Computed values

[BEEF-vdW] WOF4 (C2/c): formation energy = -2.6 eV per atom [measured: WOF4 (C2/m): formation enthalpy -1394.4 kJ/mol (298.15 K)]